rev-vdW-DF2 predicts that Al(iPr-amd)I adsorbed on Al-terminated NiAl(100) (iPr-amd: N,N'-diisopropylacetamidinate) (remark: this method missed its lab check; some starts fell apart, so it may be short-lived) has a ΔE_form, energy zero set by solid Al and CH4, NH3, HI and H2 gases of 2.10 eV. DFT-HSE06 gives N_O point defect close to the interface of amorphous HfO2 on amorphous In3GaZn2O8 (0.5 Å into the amorphous In3GaZn2O8 from interface 1, at a site bonded to 1 Ga + 1 Hf + 1 Zn, Fermi level at the VBM of amorphous In3GaZn2O8, against N2 molecules and O2 molecules) (remark: one site in one model; not checked against measurements) a formation energy, charge state +1 of 3.68 eV and a formation energy, charge state 0 of 4.95 eV. optB88-vdW//rev-vdW-DF2 gives Cu(hfac) adsorbed on Al/Cu-terminated θ-CuAl2(101) (hfac: hexafluoroacetylacetonate) (remark: the same calculation in rev-vdW-DF2 missed its lab check) a ΔE_form, energy zero set by solid Cu and H2O, CH4, HF and H2 gases of 7.21 eV. DFT-r2SCAN predicts that Ga_As near the pseudomorphic In0.5Ga0.5As/InP(001) heterointerface (1.0 Å into the In0.5Ga0.5As from interface 1, at a site bonded to 1 Ga + 3 In, Fermi level at the VBM of In0.5Ga0.5As, against α-Ga and grey As) (remark: one site in one model; not converged with the cell's size; not checked against measurements) has a formation energy, charge state +1 of 2.24 eV and a formation energy, charge state 0 of 2.04 eV. optB88-vdW//rev-vdW-DF2 gives SiCl* on Si-terminated tetragonal WSi2(112) with O* preadsorbed at 12.1 nm⁻² (slab cell with a surface area of 1.24 nm²) (remark: the same calculation in rev-vdW-DF2 missed its lab check on clean surfaces; the surface itself rearranges; the layer rearranges into a higher form than its reference, and a lower one may exist; an adsorbed state may be short-lived; may include a further rebuilding of the surface) a ΔE_f (vs. SiH4(g), HCl(g), H2(g)) of -0.35 eV and an adsorption energy relative to that on the clean surface (positive = destabilized) of 0.73 eV. DFT-HSE06 gives O_i point defect near the interface of a-HfO2 on a-InGaZn4O7 (0.1 Å into the amorphous InGaZn4O7 from interface 2, bonded to 2 O at charge +2, bonded to 1 Ga + 1 Hf + 1 Zn at charge -2, Fermi level at the VBM of amorphous InGaZn4O7, against O2 molecules) (remark: one site in one model; not checked against measurements) a formation energy, charge state +2 of -1.38 eV, a formation energy, charge state +1 of -0.98 eV, a formation energy, charge state 0 of 0.74 eV and a formation energy, charge state -1 of 3.06 eV. HISS predicts that tungsten on the silicon site near the Si4O5N2/silicon(001) interface (1.4 Å into the amorphous Si4O5N2 from interface 2, at a site bonded to 1 N + 3 O, Fermi level at the VBM of Si, against bcc W and Si) (remark: one site in one model; a hybrid's energy for a metal is a doubtful reference; not checked against measurements) has a formation energy, charge state +1 of 4.77 eV and a formation energy, charge state 0 of 5.63 eV. HISS predicts that amorphous indium gallium zinc oxide (In:Ga:Zn = 2:1:1 in atomic ratio) with interstitial oxygen (site hosting a peroxide (O–O) dimer at q = 0, O neighbours In at 2.25, 2.34 Å and O neighbours In at 2.23, 2.29, 2.30 Å, n-type limit with E_F at the CBM, O chemical potential from ½O2) (remark: a learned potential made the glass; not checked against measurements, and a related check on crystals missed; a single hole may be bound too weakly; one site in one model; includes a lasting rearrangement of the glass) has a formation energy of the defect in the -1 charge state of 0.12 eV.